Calculated properties

According to LDA, a phosphorus atom occupying a nitrogen lattice site (PN) (site 3 of 5) in monoclinic Ga₅AlN₅As in Cm (substitution level 1/15) has a density of electronic states g(E) within roughly 0.4 eV on either side of the Fermi level of 0.042 states/eV per atom.
According to TM, a neutral niobium vacancy defect (VNb) (site 5 of 6) in triclinic Nb₆WC₂N₅ in P1 (supercell of 28 atoms) has a density of electronic states g(E) within roughly 0.4 eV on either side of the Fermi level of 0.327 states/eV per atom.
At the HSE06 level, tetragonal CaCu₂P₂ in I4/mmm shows a density of electronic states g(E) within roughly 0.4 eV on either side of the Fermi level of 0.156 states/eV per atom.
At the r2SCAN+rVV10 level, an oxygen atom occupying a boron lattice site (OB) in CrB-type NiB (doped with 25% oxygen) shows a density of electronic states g(E) within roughly 0.4 eV on either side of the Fermi level of 0.465 states/eV per atom.